According to B3LYP, Ge7Si5Sn2 (space group #44) (Imm2-type order, 48% pairs of dissimilar atoms) (remark: doubtful: it includes the strain energy of another functional's geometry) has a ΔE relative to the Imm2 ordered structure (29% unlike pairs) of -5.520 meV atom⁻¹.
According to PBEsol, Hg5S2Se2Te (space group #21) has a ΔE relative to the Imm2 ordered structure (29% unlike pairs) of -0.092 meV atom⁻¹.